Computed values

the reaction Rh(cod)(Cp)* → Rh(cyclo[CCHCHCHCH])(cod)* + H* on Rh(111) precovered with 1.3 (Cp) per nm² (1.57 nm² cell, cod: 1,5-cyclooctadiene) was studied in r2SCAN+rVV10//rev-vdW-DF2 (remark: the same calculation in rev-vdW-DF2 missed its lab check on clean surfaces' barriers; any barrier to entering the layer is left out; the slab's lower magnetic state isn't used), where its apparent activation barrier, referenced to the gas-phase reactant equals -1.22 eV.